We ran HSE06 on a pair made of In substituting for Hf and Si substituting for Hf (InHf–SiHf) in baddeleyite-type HfO₂ (remark: some electrons of In_Hf–Si_Hf(-3) may be the host's own; some electrons of Si_Hf(-2) may be the host's own) and found that its Eb (positive means attraction) for (In_Hf–Si_Hf)′′′ from In_Hf′ + Si_Hf′′ is -0.15 eV.

When C on N's site next to Zr on Al's site in wurtzite AlN [P63mc] is calculated with HSE06 (remark: C_N–Zr_Al(+4) may not be converged), the Eb (positive means attraction) for (C_N–Zr_Al)•••• from C_N••• + Zr_Al• is -0.58 eV.

We ran HSE06 on a pair made of substitutional Ge and an interstitial H atom (Ge_Si–Hᵢ) in c-Si and found that its Eb (positive means attraction) for EF at the VBM is 0.00 eV, its Eb (positive means attraction) for EF at midgap is 0.00 eV, its Eb (positive means attraction) for EF at the CBM is 0.13 eV and its Eb (positive means attraction) for neutral pair from neutral constituents is -0.02 eV.

When a pair made of O substituting for F and Y substituting for Ca (OF–YCa) in cubic CaF₂ is calculated with HSE06 (remark: the host may rearrange around O_F–Y_Ca(+2); the host may rearrange around O_F(+2)), the Eb (positive means attraction) for Fermi level at the host's own trapped hole's level is -0.92 eV.

When Ga on Zn's site next to a vacancy of Zn in InGaZnO4 [P2/m] (an ordered alloy) is calculated with HSE06 (remark: the host may rearrange around v_Zn(0)), the Eb (positive means attraction) for neutral pair from neutral constituents is 2.37 eV.

When a pair made of B substituting for Si and F substituting for O (BSi–FO) in sinoite (Si₂N₂O) is calculated with HSE06, the Eb (positive means attraction) for EF at the VBM is 1.44 eV and the Eb (positive means attraction) for EF at midgap is 2.80 eV.

When B on Ga's site next to interstitial H in wurtzite GaN [P63mc] is calculated with HSE06, the Eb (positive means attraction) for EF at the VBM is 1.42 eV, the Eb (positive means attraction) for EF at midgap is 1.47 eV, the Eb (positive means attraction) for EF at the CBM is 0.74 eV and the Eb (positive means attraction) for neutral pair from neutral constituents is 1.47 eV.

We ran HSE06 on a pair made of Al substituting for Zr and an interstitial H atom (Al_Zr–Hᵢ) in monoclinic ZrO₂ (remark: the host may rearrange around Al_Zr–H_i(+2); the host may rearrange around Al_Zr(+1)) and found that its Eb (positive means attraction) for Fermi level at the host's own trapped hole's level is 0.09 eV.

When a pair made of N substituting for O and Si substituting for Al (NO–SiAl) in rhombohedral AlLaO₃ [R3̄c] is calculated with r2SCAN, the Eb (positive means attraction) for (N_O–Si_Al)•••• from N_O••• + Si_Al• is 0.04 eV, the Eb (positive means attraction) for (N_O–Si_Al)• from N_O× + Si_Al• is 0.29 eV and the Eb (positive means attraction) for (N_O–Si_Al)× from N_O′ + Si_Al• is 0.51 eV.

We ran PBE0 on a pair made of Y substituting for La and a La vacancy (YLa–VLa) in hexagonal La₂O₃ and found that its Eb (positive means attraction) for (Y_La–V_La)′′′ from Y_La× + V_La′′′ is 0.04 eV.

When a pair made of Si substituting for Y and a native O interstitial (Si_Y–Oᵢ) in cubic Y₂O₃ is calculated with HSE06, the Eb (positive means attraction) for (Si_Y–Oᵢ)• from Si_Y• + Oᵢ× is 0.51 eV, the Eb (positive means attraction) for (Si_Y–Oᵢ)′ from Si_Y• + Oᵢ′′ is 1.02 eV and the Eb (positive means attraction) for (Si_Y–Oᵢ)′′′ from Si_Y′ + Oᵢ′′ is -0.20 eV.

We ran PBE0 on a vacancy of Hf next to a vacancy of O in HfSiO4 [I41/amd] (remark: the host may rearrange around v_Hf–v_O(+3); v_Hf–v_O(+3) may not be converged; the host may rearrange around v_Hf(+1)) and found that its Eb (positive means attraction) for (V_Hf–V_O)••• from V_Hf• + V_O•• is 1.38 eV.